RPA@r2SCAN gives InAlBAs₃ (P3m1) a heat of formation of -0.09 eV/atom.

LDA gives NaAuTe (F-43m) an incompressibility of 59 GPa.